Simulation summary

MoSi2 (space group P6222, no. 180), temperature: 1600 by PET-MAD, by classical dynamics at 300 K -> coefficient of linear thermal expansion (CLTE) at 300 K from MD simulations using a universal machine-learning potential 9.9 ×10⁻⁶ K⁻¹